First-principles data

* MgZn7Se8 (F-43m), Ta on Mg's site, an ordered alloy: DFT-HSE06 spectral width of the emission at T = 300 K (e⁻ capture, initial q = +2) 0.30 eV
* ferroelectric LiNbO3, erbium-for-lithium substitution (Er_Li): DFT-HSE06 photoluminescence linewidth at 300 K for recombination of a valence-band hole with the defect in charge state +1 0.44 eV
* Mg3CdTe4 (P-43m), carbon-for-magnesium substitution (C_Mg), atomically ordered alloy: DD-RSH-CAM spectral width of the emission at T = 300 K (e⁻ capture, initial q = +1) 0.33 eV
* luzonite Ga3AlAs4 (P-43m), lead-for-gallium substitution (Pb_Ga), atomically ordered alloy: DFT-HSE06 (remark: this method missed its lab check on levels) photoluminescence linewidth at 300 K for recombination of a valence-band hole with the defect in charge state 0 0.24 eV
* HfZrO4 (P21), manganese-for-zirconium substitution (Mn_Zr), atomically ordered alloy: DD-RSH-CAM (remark: this method missed its lab check on levels) spectral width of the emission at T = 300 K (e⁻ capture, initial q = -1) 0.86 eV